When Ba2Eu2P2O in I4/mmm, #139 is calculated with r²SCAN+U, the energy of the trivalent state relative to the divalent state is 1.08 eV per ion and the volume reduction of the trivalent state relative to the divalent state is 6.0 %.
We ran r²SCAN+U on EuSe2 in I4/mcm, #140 and found that its energy of the trivalent state relative to the divalent state is 1.03 eV per ion and its volume reduction of the trivalent state relative to the divalent state is 7.8 %.
When EuZrN2 in R-3m, #166 is calculated with r²SCAN+U, the energy of the trivalent state relative to the divalent state is -0.06 eV per ion and the volume reduction of the trivalent state relative to the divalent state is 4.7 %.
When EuRhC2 in Amm2, #38 is calculated with r²SCAN+U, the energy of the trivalent state relative to the divalent state is 0.04 eV per ion and the volume reduction of the trivalent state relative to the divalent state is 8.6 %.
When NaEuS2 in R-3m, #166 is calculated with r²SCAN+U, the energy of the trivalent state relative to the divalent state is -1.24 eV per ion and the volume reduction of the trivalent state relative to the divalent state is 4.9 %.